phosphorus-doped penta-PdSe2 monolayer, phosphorus on the selenium site, free-standing by HSE06 (remark: a hybrid suits the metal reservoir poorly; a lower bound, as the guest's own compounds aren't counted; not checked against measurements) => formation energy when neutral (Se-rich, with P from black P) 0.69 eV, formation energy when neutral (Pd-rich, with P from black P) 0.04 eV
pair of neutral Ag and Hg atoms in vacuum, lowest-lying state found, classical elastic scattering, repulsive part of the interaction, vs. relative kinetic energy by scalar-relativistic MP2 (remark: not checked against measurements) => momentum-transfer cross section (at 100 eV) 5.77 Å²
gaseous Mg(CF3)2, name: bis(trifluoromethyl)magnesium by binary-encounter-Bethe (BEB) theory on Hartree-Fock orbitals with an ωB97M-V threshold (remark: not checked against measurements) => peak total electron-impact ionization cross section 10.6 Å², electron energy at the peak of the ionization cross section 114 eV
tetragonal (P42/nmc) HfO2 with Lu on 6.25% of the cation sites and Nb on 6.25% of the cation sites, stress-free, one quasi-random Hf28Lu2Nb2O64 cell by r²SCAN+rVV10 (remark: the tetragonal cell is distorted, and is tetragonal only on average) => effective coordination number of Lu 7.4, mean bond length of Lu 2.271 Å, effective coordination number of Hf 6.6, mean bond length of Hf 2.134 Å, effective coordination number of Nb 4.5, mean bond length of Nb 1.928 Å
the gas-phase ligand exchange NbF5 + AlCl3 → NbClF4 + AlCl2F by CCSD(T)//ωB97X-D3(BJ) (remark: not checked against measurements) => reaction enthalpy at 298 K 0.2 kJ/mol
atomic O adsorbed on bare wurtzite ZnO(10-10), coverage 0.75 per nm² by HSE06-D3//r²SCAN+rVV10 (remark: not checked against measurements; a bond of the surface opens) => adsorption energy (negative if bound) -1.64 eV, adsorption energy (against half a free O2 molecule) 1.07 eV
interstitial N at the coincidence interface of tetragonal MoSi2(110) with two sheets of graphene, area per solute 0.71 nm², commensurate at 4:13 surface cells, twist angle of 13.9°, in-plane strains of 2.1% and 1.8% in the graphene by r²SCAN+rVV10 (remark: the same calculation in r2SCAN missed its lab check; an idealized interface, with no sites tried inside the graphene) => Rice-Wang change in the work of separation per solute atom (negative if embrittling) (solute on the MoSi2 fracture surface) -0.18 eV, change in the work of separation per area (solute on the MoSi2 fracture surface) -0.04 J/m²
α-Ga2O3 in R-3c, interstitial Si atom by r²SCAN with HSE06 band edges (remark: a lower state may be missing; an unsure finite-size correction; such peaks were too low in GaN) => emission peak if radiative (hole capture at charge +2) 1.92 eV
Mo-substitutional Co in freestanding ML 2H-MoTe2 by dielectric-dependent range-separated hybrid r²SCAN (remark: the defect holds the carrier little better than the perfect sheet does; such values missed their lab check) => transition level above valence band (-1/-2) 1.89 eV, transition level below conduction band (-1/-2) 0.01 eV, transition level relative to the vacuum level (-1/-2) -3.51 eV
amorphous SiO2 surface bearing 4.1 OH groups per nm², reaction O-H* + HfCpCl3 → O-Hf(C5H5)Cl2* + HCl (HfCpCl3 = trichloro(cyclopentadienyl)hafnium) at a full inhibitor layer of acetic acid (bound by AcOH + OH* → C2H3O2* + H2O; 3.4 per nm²), less one molecule per cell,, cell footprint 1.45 nm² by r²SCAN+rVV10 (remark: one patch of a glass that a learned potential made; the slab has a lower form) => reacting H-Cl distance at the transition state 1.30 Å, reacting Hf-O distance at the transition state 2.03 Å, reacting O-H distance at the transition state 2.13 Å, reacting Hf-Cl distance at the transition state 3.06 Å
a-InGaZnO4 cooled at a rate of 3 × 10¹² K/s, O atom (bonded to 1 In, 1 Ga and 2 Zn; 3.11 Å from the defect) at an O vacancy holding one H (charge +1; as H on metal; the missing O was bonded to 1 In, 1 Ga and 2 Zn; nearest metals Ga at 1.9 Å, Zn at 2.1 Å, Zn at 2.5 Å, In at 2.6 Å and Ga at 3.5 Å) by r2SCAN (remark: not checked against measurements; a learned potential made the glass; without the cell's charged background, about 0.2 eV higher per unit of positive charge; with the core hole its sign may differ) => initial-state O 1s binding-energy shift (relative to its element's mean in the defect-free film) 0.00 eV, initial-state O 1s binding-energy shift (relative to the same atom without the defect) 0.03 eV
bare amorphous HfO2, reaction SiMe3(NMe2) → SiMe3* + NMe2* (dissociative adsorption), 1.19 nm² cell by HSE06-D3(BJ)//r²SCAN+rVV10 (remark: r2SCAN+rVV10 missed its lab check on barriers; one patch of a glass that a learned potential made) => activation barrier (from the adsorbed state) 0.80 eV, transition-state energy (relative to the separated reactants) -1.05 eV, reverse barrier 1.51 eV, overall barrier (largest rise from any state to a later one) 0.80 eV